HSE gives rhombohedral Be3Sr3SbAs2H3 (R3) an energy of formation of -0.77 eV/atom. MACE-MPA-0 (machine-learned potential) gives rhombohedral IrCaGe2 (R-3m) (on the lattice of SrIrGe2) (remark: without LO-TO splitting) a top optical phonon of 161 cm-1. r2SCAN+SOC gives orthorhombic NbTa2CN2 (Imm2) a calculated band gap of 0.00 eV. rVV10 gives triclinic VN2F4 (P-1) a lattice constant a of 3.081 Å, a density of 2.403 g/cm³ and a mean distance to the nearest neighbour of 1.630 Å.